Computed values

Compound & Symmetry & Theory & CBM effective mass [m_0] & measured \\
\hline
galena (PbS) & No. 225 & r²SCAN & 0.20 & electron mass = 0.16 m_e (halite) \\
ZnSc2S4 & Fd-3m & r²SCAN & 0.32 & - \\
BaAg$_2$S$_2$ & No. 164 & r²SCAN & 0.23 & - \\
NaMnP & P4/nmm & r²SCAN & 1.47 & - \\